Calculations on the recoil ejection of Cl from the surface of initially adsorbate-free Cu(100) slab with Cl added at an areal density of 7.9 nm⁻² (1.01 nm² slab at 0 K, outermost Cl launched along the outward normal, 4 bonds to substrate Cu) with r2SCAN yield a mean length of its Cl-Cu bonds to the surface (before the kick) of 2.44 Å, a Bader charge of the kicked Cl (before the kick) of -0.53 e and a mean Bader charge of the Cu bonded to it (before the kick) of 0.25 e.